First-principles data

crystal	space group	case	method	remark	result	measured
(112̄0) LuScPt₂Bi₂ surface	R3m, #160	film 4.7 angstroms in thickness	PBE	-	ionization potential (IP) 3.7 eV	-
InGaSSe	-	Pb substituting for In in a sheet, 1 in 9	HSE06	doubtful: the step to a band edge, which was taken from another method's bands, may not hold here	ionization potential (IP) 4.7 eV	-
BaAl4	I4/mmm	neutral Al vacancy (4-fold site), under +1.5% of biaxial strain in the (001) plane, 25-atom cell, Al-rich	PET-MAD-S 1.6 (machine-learned potential)	-	E_f 1.4 eV	-
Si₄GeC₃	P4̄3m, #215	-	optB88-vdW	-	V/N 13 Å3/atom	-
gallium(II) sulfide (GaS)	R3̄m, #166	freestanding sheet, 2 ML	PBE0+D3(BJ)-ATM	-	electron affinity (EA) 3.2 eV	-
MoTiSe₂Te₂	P3m1, #156	-	vdW-DF-cx	-	mean density of states in a window of roughly ±0.4 eV centred on E_F 0.391 states/eV per atom	-
ordered Ta₀.₂₅Nb₀.₇₅P	Pmm2, #25	zirconium atom occupying a niobium lattice site (site 3 of 3), doped at 1 in 12, biaxially strained by -1.2% in the (010) plane (tetragonal {100})	SevenNet-0 (machine-learned potential)	-	energy of substitution -0.4 eV	-
Nb₂CN	R3̄m, #166	titanium atom occupying a niobium lattice site, with 12.5% titanium	r2SCAN	-	mean density of states in a window of roughly ±0.4 eV centred on E_F 0.296 states/eV per atom	-
tetragonal barium titanium oxide	P4mm, #99	neutral vacancy on the oxygen sublattice (next to 2 Ti), periodic cell with 30 atoms	PBEsol	-	average outward displacement of the defect's nearest neighbors 0.097 Å; largest host-atom relaxation distance 0.141 Å	-
PtHg₂GaPb₂	R3̄m, #166	neutral vacancy on the platinum sublattice, periodic cell with 24 atoms	PBE	-	average outward displacement of the defect's nearest neighbors -0.060 Å; largest host-atom relaxation distance 0.380 Å	-
YScIn₂N₄	Pmm2, #25	-	PBE	-	direction-averaged optical dielectric constant 9.486; static refractive index n(0) averaged over directions 3.080	-
La₃YTa₂Nb₂O₁₆	C2, #5	-	MACE-MPA-0 (machine-learned potential)	-	V/N 14 Å3/atom	-
(101̄0) wurtzite beryllia surface	-	film 9.3 angstroms in thickness	HSE06@PBE	-	theoretical energy band gap 7.3 eV	bulk BeO (P63mc): band gap 10.59 eV (ground-state structure, not zinc-blende; at Γ)
ScCu2InO4	P-3m1	neutral Sc-on-In antisite, under -1% of biaxial strain in the (0001) plane, 32-atom cell	HSE06	-	theoretical largest spacing between adjacent energy levels near the Fermi level 2.398 eV; theoretical energy of the lowest unoccupied state relative to the highest occupied state 2.398 eV	-
HfTaNbC3	Imm2	-	PET-OMAD-S (machine-learned potential)	-	bulk modulus B_0 272 GPa	-
In3AlN4	Pm	neutral Al-on-In antisite (site 2 of 3), 32-atom cell	PBE0@PBE	-	theoretical largest spacing between adjacent energy levels near the Fermi level 2.167 eV; theoretical energy of the lowest unoccupied state relative to the highest occupied state 2.167 eV	-
LaYTa2O8	P2	neutral Y interstitial, 24-atom cell, from the pure elements	SevenNet-0 (machine-learned potential)	-	E_f 3.0 eV	-
palladium (Pd)	-	neutral carbon in an interstitial position, 27-site supercell, all Δμ = 0 relative to the elemental phases	PET-OMat-S (machine-learned potential)	-	E_f 0.3 eV	-
ordered Sc₀.₆Al₀.₄N	R3̄m, #166	neutral vacancy on the scandium sublattice (site 1 of 2), 40-site supercell, all Δμ = 0 relative to the elemental phases	PBEsol	-	E_f 9.4 eV	-
ZrNbB₄	Immm, #71	-	rev-vdW-DF2	doubtful: it includes the strain energy of another functional's geometry	alloy formation enthalpy from the P6/mmm parent compounds ZrB₂ and NbB₂ 0.258 meV per atom	-
ordered KCl₀.₆Br₀.₄	C2/m, #12	sulfur atom occupying a chlorine lattice site (site 2 of 2), with 16.7% sulfur	PBE	-	theoretical largest spacing between adjacent energy levels near the Fermi level 3.202 eV; theoretical energy of the lowest unoccupied state relative to the highest occupied state 0.469 eV	-
Ga5Al3As8	P3m1	-	PBEsol	-	theoretical largest spacing between adjacent energy levels near the Fermi level 0.407 eV; theoretical energy of the lowest unoccupied state relative to the highest occupied state 0.407 eV	-
ScInGaAlO₆	R3, #146	-	HSE06	-	theoretical energy band gap 4.7 eV	-
SnSb₂Te₄	R3̄m, #166	freestanding sheet, 2 ML	HSE06	-	ionization potential (IP) 4.9 eV	-